compound & space group & system & method & remark & E$_{vac}$ − E$_{F}$ [eV] \\
\hline
rhombohedral Ge$_{4}$NiPd$_{2}$(11$\bar{2}$0) surface & R$\bar{3}$m & slab thickness = 5.8 Å & r2SCAN meta-GGA & - & 4.75 \\
monoclinic Sn$_{2}$SrZn$_{2}$(100) surface & P2$_{1}$/m & slab thickness = 4.7 Å & DFT (PBEsol) & - & 3.82 \\
tetragonal Bi$_{4}$Rh(110) surface & P4/nbm & slab thickness = 13.3 Å & DFT (PBEsol) & - & 3.97 \\
tetragonal AuIn$_{4}$Ti$_{5}$(101) surface & P4/mmm & slab thickness = 11.7 Å & r2SCAN+SOC & - & 3.71 \\
Al$_{4}$AuBa$_{2}$Pt & - & (010) surface slab, ~8 Å thick, indexed on the ordered crystal's axes, outermost Al replaced by Ga & r2SCAN meta-GGA & - & 3.66 \\
tetragonal Mo$_{5}$Nb$_{2}$Ta(100) surface & I4/mmm & slab thickness = 4.5 Å & HSE12s & - & 4.46 \\
Sr3MgIn & Cmcm & (001) surface, 8.7 Å film & r2SCAN meta-GGA & - & 2.94 \\
tetragonal BiYZr(100) surface & I4/mmm & slab thickness = 6.4 Å & HSE03+SOC & - & 3.43 \\
HfNbTi2C4 & Cm & (010) surface, 6.3 Å film & r2SCAN meta-GGA & - & 3.40 \\
monoclinic Br$_{2}$Cu & C2/m & freestanding sheet, thickness 1 layer & r2SCAN+rVV10 & - & 6.22 \\
orthorhombic SbTi$_{5}$(010) surface & Cmmm & slab thickness = 13.0 Å & r2SCAN meta-GGA & - & 4.42 \\
Zr2TiC2 & C2/m & (010) surface, 9.3 Å film & HSE12s & - & 3.56 \\
hexagonal AuC$_{2}$GaTi$_{4}$(11$\bar{2}$0) surface & P$\bar{6}$m2 & slab thickness = 6.1 Å & DFT (PBEsol) & - & 3.43 \\
Ni5GaSe2 & I4/mmm & sheet, 1 layer & HISS & doubtful & 5.26 \\
hexagonal Co$_{2}$Sn$_{3}$(0001) surface & P6$_{3}$/mmc & slab thickness = 18.9 Å & HISS & - & 4.38 \\
tetragonal BIr$_{4}$Mg$_{2}$Sc$_{2}$(101) surface & I4/mmm & slab thickness = 18.7 Å & DFT (PBEsol) & - & 4.07 \\